DFT results

| Compound | System | Method | Remark | C_Q (e²qQ/h) of ⁶⁷Zn [MHz] |
|---|---|---|---|---|
| amorphous InGaZnO4 (cooled at 270 K/ps) | Zn atom (bonded to 4 O; to 5 O without the defect; 2.36 Å from the defect) at an O vacancy holding one H (charge -1; as H on metal; the missing O was bonded to 1 In and 3 Zn; nearest metals In at 1.6 Å, In at 1.8 Å, Zn at 2.0 Å, Zn at 3.6 Å and In at 3.9 Å) | HSE06 on r2SCAN geometries | such values missed their lab check; a learned potential made the glass; metals trap two of the electrons, and in HSE06 such forms are almost never as stable as charge +1; includes a lasting rearrangement of the glass | 25.7 |